Calculated properties

| crystal | symmetry | case | theory | remark | work function [eV] | measured |
|---|---|---|---|---|---|---|
| Co₂CuAl | No. 15 | (001) face, d_slab = 4.1 Å | DFT-PBEsol | - | 4.8 | - |
| OsSbSe | No. 14 | (001) face, d_slab = 8.8 Å | DFT-PBEsol | - | 4.7 | - |
| Cu₃Bi₂ | No. 164 | 2D sheet, number of layers: 2 | PBE+D3 | - | 4.1 | - |
| HfZrN₂ | No. 12 | (010) face, d_slab = 8.1 Å | DFT-r2SCAN | - | 3.3 | - |
| C40 niobium disilicide | No. 181 | (0001) face, d_slab = 6.6 Å | DFT (LDA) | - | 4.3 | NbSi2 (P6222): work function 4.19 eV (298 K) |
| VC | - | (001) film, about 8 Å thick, with Zr for the outermost V | rev-vdW-DF2 | - | 4.6 | - |
| CoNiSi₄ | No. 129 | (100) face, d_slab = 7.5 Å | DFT-PBEsol | - | 5.0 | - |
| rocksalt chromium nitride | No. 225 | (110) face, d_slab = 8.6 Å | DFT-PBEsol | not the ground state; doubtful: the cells may be in different spin or electronic states, so their differences needn't come from the stated change | 4.7 | - |